Computed values

compound  case  method  Re 6s contribution to the hole orbital after ionisation without geometry relaxation [%]  Re 5d contribution to the hole orbital after ionisation without geometry relaxation [%]  rms radius of the orbital vacated by ionization without geometry relaxation [Å]
gaseous ReOF  name: fluorooxorhenium  ωB97M-V//ωB97X-D3(BJ)  50  45  1.5